Computed values

PBEsol run on Ti4AlSiC2 [#6], pressurized to 10 GPa finished: calculated band gap E_g = 0.00 eV
PBE+D3(BJ) run on ordered GaTe0.5Se0.5 [#186] finished: ΔH_f = -0.40 eV atom⁻¹
LDA run on WNbTe4 [#187], pressurized to 4 GPa finished: calculated band gap E_g = 0.00 eV
PBEsol run on ordered Si0.5Ge0.4Sn0.1 [#160], pressurized to 4 GPa finished: electronic DOS in a window of about ±0.2 eV centered on the Fermi energy = 0.101 states/eV per atom
PBE run on TaCrC2 [#166], with the lattice vectors of TaWC2 finished: net magnetic moment μ = 0.49 μB/atom
LDA run on ordered Ge0.75Sn0.25 [#115], uniaxial strain ∥ [110]: +2.4%, transverse dimensions constant finished: electronic DOS in a window of about ±0.2 eV centered on the Fermi energy = 0.043 states/eV per atom, energy relative to the unstrained structure = 4.522 meV/atom, uniaxial tensile stress (negative in compression) = 2.411 GPa
GFN1-xTB (tight binding) run on W3MoS4Se4 [#8], under biaxial strain of -0.8% in the (100) plane finished: mean atomic volume = 17.8 A^3/atom
MACE-MPA-0 (machine-learned potential) run on Sr2HfSnO6 [#225] finished: lowest q = 0 optical phonon frequency ν_opt (minus sign if imaginary) = -160.1 1/cm
TPSS run on LaHO2 [P21/m] finished: calculated band gap E_g = 4.18 eV
PBEsol run on SrCaCd4As4 [#12] finished: lowest q = 0 optical phonon frequency ν_opt (minus sign if imaginary) = 47.08 1/cm
PBEsol run on In3Al2BN6 [#157], +0.5% uniaxial strain parallel to [0001] finished: calculated lowest direct bandgap = 0.735 eV
LDA run on tungsten(IV) oxide [#194] finished: CBM effective mass = 0.57 mₑ
r2SCAN run on GeSc2Te4 [R3m] finished: electronic DOS in a window of about ±0.2 eV centered on the Fermi energy = 0.189 states/eV per atom
r2SCAN run on pyrochlore bismuth ruthenium oxide, under biaxial strain of -1.5% in the (110) plane finished: mass per unit volume = 9.082 g cm⁻³, mean nearest-neighbour distance = 2.041 Å, smallest first-neighbour distance of ruthenium = 1.971 Å, longest center-to-vertex distance in the Ru coordination polyhedron = 2.001 Å, ε_zz (z normal to the (110) plane) = 1.164 %
PBEsol run on ZrN [F-43m] finished: mass per unit volume = 5.845 g cm⁻³, mean nearest-neighbour distance = 2.133 Å, cell length a = 4.927 Å, average Zr-site bond length (4 nearest neighbors) = 2.133 Å [lab value: ZrN (cubic, Fm-3m): density = 7.32 g/cm³ (293 K)]
LDA run on W2S3Se, sheet, +1.5% uniaxial strain along a shortest lattice vector (remark: doubtful) finished: E_vac − E_VBM = 5.61 eV
r2SCAN run on NbWAl10 [#149], under biaxial strain of +3% in the (0001) plane finished: mean atomic volume = 16.2 A^3/atom
PBE run on In6PNAs4 [#25], under biaxial strain of -2.4% in the (001) plane finished: energy relative to the unstrained structure = 7.643 meV/atom, mean in-plane stress σ_∥ (positive = tensile) = -1.963 GPa
PBEsol run on ScCoSi [Pnma] finished: electronic DOS in a window of about ±0.4 eV centered on the Fermi energy = 0.528 states/eV per atom
PET-MAD-S 1.6 (machine-learned potential) run on Sc2InN3 [#12], under biaxial strain of +0.8% in the (001) plane finished: energy relative to the unstrained structure = 1.754 meV/atom, mean in-plane stress σ_∥ (positive = tensile) = 2.908 GPa
PBEsol run on TaNb3C3 [#160] finished: electronic DOS in a window of about ±0.2 eV centered on the Fermi energy = 0.361 states/eV per atom
BLYP run on BST 50/50 [#44] finished: ΔH_f = -3.47 eV atom⁻¹
MACE-MPA-0 (machine-learned potential) run on Pb6ZnSe7 [#166] finished: lowest q = 0 optical phonon frequency ν_opt (minus sign if imaginary) = -45.08 1/cm
PBE run on Li2BiNbO6 [R3], +2% biaxial strain in the (10-10) plane (remark: doubtful) finished: direction-averaged hole mass m_h (harmonic mean) = 3.344 mₑ